Fm-3m KCl(100)/Pnma LaAsTe(101) interface by r²SCAN+rVV10 -> work of separation 0.39 J/m², shortest distance across 2.94 Å, interface dipole -0.76 eV
Ia-3 Y₂O₃(110)/P-62m SrAs(10-10) interface by r²SCAN+rVV10 -> work of separation 1.24 J/m², shortest distance across 2.39 Å, interface dipole -0.92 eV
P4₂/mnm IrO₂(100)/Fm-3m NaH(100) interface by r²SCAN+rVV10 (remark: this method failed a lab check: work of separation) -> work of separation 1.08 J/m²
monolayer α-In2Se3 (tetrahedral In down) on NbS2 by r²SCAN+rVV10 -> unrelaxed work of separation 0.277 J/m², spacing 3.293 Å, work function of the contact 6.296 eV, change of vacuum level on adding the sheet 0.381 eV
Hf₂Ni on SiGe(100) by r2SCAN -> interface energy -0.65 J/m²
Ti₃Ga on O-terminated diamond(111) by r2SCAN -> interface energy -6.54 J/m²
P-4m2 Ga₂AsP(001) [zincblende (100)] grown on F-43m BeTe(100), lattice match 2 by r²SCAN+rVV10 (remark: not checked against measurements) -> valence offset (film less substrate) -0.30 eV, conduction offset (film less substrate) -0.94 eV
I4₁/amd YSi₂(001)/P2₁/m ZrSe₃(001) interface by r²SCAN+rVV10 (remark: this method failed a lab check: work of separation) -> work of separation 0.58 J/m²
Pd(111) on an InTaO₄(−111) substrate by r²SCAN+rVV10 (remark: this method failed a lab check: a work of adhesion's change between two substrates) -> work of separation 1.25 J/m², work of adhesion (at most twice the metal's surface energy) 1.25 J/m², contact angle 110 degrees
P6₃/mmc MoTe₂(0001) contacted by P6₃/mcm Y₅Ge₃(10-10) by r²SCAN+rVV10 with HSE06 band edges (remark: this method failed a lab check: a barrier's change between two metals on one substrate) -> electron barrier 0.39 eV, hole barrier 0.81 eV
monolayer HfSe₃ stacked on monolayer CdI₂ by r²SCAN+rVV10 with HSE06 band edges -> electron barrier from the lower sheet into the upper -1.089 eV
P2₁/m Y₂S₃(10-1)/F-43m CdTe(110) interface by r²SCAN+rVV10 -> work of separation 0.43 J/m², shortest distance across 2.50 Å, interface dipole -0.17 eV
CuTe on ZnO(10-10) by r2SCAN -> interface energy 1.21 J/m²
P-4m2 AlInAs₂(112) [zincblende (110)]/F-43m BAs(110) interface by r²SCAN+rVV10 -> work of separation 1.06 J/m², shortest distance across 2.07 Å, interface dipole -0.36 eV
Fddd Ag₂SeO₄(001) grown on R-3 Ba₂BiSbO₆(10-11) by r²SCAN+rVV10 with HSE06 band edges -> valence offset (film less substrate) -0.81 eV, conduction offset (film less substrate) -1.48 eV
GaPt on amorphous SiO2 by r2SCAN (remark: a learned potential made the glass) -> effective work function 4.337 eV, work function of the parted electrode 4.566 eV, unrelaxed work of separation 0.132 J/m²
In₀.₅Ga₀.₅P₀.₁₂₅Sb₀.₈₇₅/CdS₁₋ₓSeₓ (x = 0.3125) (substrate: InAs(110)) by HSE06 with spin–orbit coupling -> hole barrier from the first layer into the second 1.787 eV, theoretical second layer's gap 1.617 eV
Pm-3m PdCu₃(110)/R-3m KDyS₂(10-11) interface by r²SCAN+rVV10 (remark: this method failed a lab check: work of separation) -> work of separation 1.06 J/m²
Pt₂Ga₃ on InP(100) by r²SCAN with HSE06 band edges (remark: this method failed its lab check) -> electron barrier 0.49 eV, hole barrier 0.84 eV
Mo on diamond(111) by r²SCAN with HSE06 band edges (remark: this method failed its lab check) -> electron barrier 4.28 eV, hole barrier 1.01 eV
Hf₃Rh₅ on InP(100) by r2SCAN -> interface energy 0.46 J/m²
P4/mmm PdHg(110)/P4mm PbTiO₃(100) interface by r²SCAN+rVV10 -> shortest distance across 2.28 Å, interface dipole 0.94 eV
R-3 MgPdF6(01-12) on Pmc21 InGaN2(010) [wurtzite (10-10)] by r²SCAN+rVV10 with HSE06 band edges -> valence offset (film less substrate) -2.35 eV, conduction offset (film less substrate) 0.29 eV
P6/mmm NbB₂(0001)/P31c Si₃N₄(10-10) interface by r²SCAN+rVV10 -> shortest distance across 2.00 Å, interface dipole -1.56 eV
TiN(001) on a La₂SiO₅(100) substrate by r²SCAN+rVV10 (remark: this method failed a lab check: a work of adhesion's change between two substrates) -> work of separation 1.16 J/m², work of adhesion (at most twice the metal's surface energy) 1.16 J/m², contact angle 111 degrees
GaN channel with an a-Er₂Si₂O₇ dielectric by r²SCAN with hybrid band edges (remark: a learned potential made the glass; this method failed a lab check: barrier for electrons; 4f levels left out) -> electron barrier 2.712 eV
substitutional B on the Ge/Si site at the Ti₅Si₃(0001)/Si₀.₅Ge₀.₅(111) interface, impurity sheet density 0.63×10¹⁴ cm⁻² by r2SCAN (remark: another sort of site lies lower; an idealized interface; this method failed its lab check) -> shift of the electron barrier (doped less clean) -0.01 eV
Imm2 Cu₂GeTe₃(010)/P6₃mc CdS(11-20) interface by r²SCAN+rVV10 -> shortest distance across 2.26 Å, interface dipole -0.39 eV
stack of two FeC₂N₂S₂ monolayers by r²SCAN+rVV10 -> work of separation 0.22 J/m², shear stiffness 11.8 GPa/nm, gap between the layers' outermost nuclei 2.691 Å
PtTe on AlGaN2(000-1) by r2SCAN -> interface energy 1.40 J/m²
beryllium substituted for germanium or silicon at the interface of Ge grown on Si(001), impurity sheet density 0.84×10¹⁴ cm⁻² by r2SCAN -> segregation energy (from the interior of Si) -1.15 eV, segregation energy (from the interior of Ge) 0.23 eV
Pm-3m YbHg(111)/Fddd TiGe₂(010) interface by r²SCAN+rVV10 -> work of separation 2.21 J/m², shortest distance across 2.84 Å, contact potential -2.02 eV